Nb5Co4Ge (#13) by r²SCAN → computed band gap 0.00 eV